Simulation summary

Compound; Symmetry; Method; Volume [Å³ per atom]
AuAlS2; C2/c; DFT (PBEsol); 18.6
Sr2AlGeP; P21/m; hybrid DFT (HSE06); 28.7